A surface Ru atom (bonded to 6 Al and 4 Ru, and to O of the adsorbate; 0.1 Å above the adsorbate-free surface's top heavy atom) beside intact adsorbed SiMe3(OMe) on bare RuAl(110) (coverage 1.00 per nm²) was studied in RPBE ΔSCF on r²SCAN+rVV10 geometries (remark: its lab check passed, but had no case like this; at best metastable, as a reacted form is lower), where its binding energy offset of the ruthenium 3d5/2 photoemission peak from the substrate's own peak equals 0.06 eV.